Computed values

Compound  Space group  Functional  Remark  Formation energy per atom [eV atom⁻¹]
CdSnSi$_{2}$O$_{6}$  #15  r²SCAN  -  -2.33
HfAg3  Pm-3m  PET-OMat-S (machine-learned potential)  -  0.20
SrFeB3O7  Cmme  PBE+U  -  -2.77
barium tantalum oxide BaTaO$_{3}$  #221  PBEsol  -  -2.98
intermetallic Pb$_{2}$Bi  #191  SevenNet-0 (machine-learned potential)  -  0.04
GeSiO4  P21  LDA  doubtful: it includes the strain energy of another functional's geometry  -2.42
ordered BaZr$_{0.5}$Hf$_{0.5}$O$_{3}$  #123  SevenNet-0 (machine-learned potential)  -  -3.35
intermetallic NiFe  #187  PET-OMat-S (machine-learned potential)  -  0.00
hafnium tungsten oxide HfWO$_{5}$  #107  PBE  doubtful  -2.60
BaSrHfZrO6  P42/mmc  r2SCAN+D3(BJ)-ATM  -  -3.64
intermetallic MnFePdNi  #25  PET-OMat-S (machine-learned potential)  -  -0.05
titanium ruthenium nickel silicide Ti$_{4}$RuNi$_{3}$Si$_{4}$  #6  MACE-MPA-0 (machine-learned potential)  -  -0.84
titanium niobium nitride Ti$_{3}$NbN$_{4}$  #65  optB88-vdW  doubtful: it includes the strain energy of another functional's geometry  -1.75
ordered Ga$_{0.5}$Al$_{0.5}$As  #216  PBEsol  -  -0.37
Y2InGaSe6  P-6m2  LDA  -  -1.07
AgNbO3  Cmcm  MACE-MPA-0 (machine-learned potential)  -  -1.92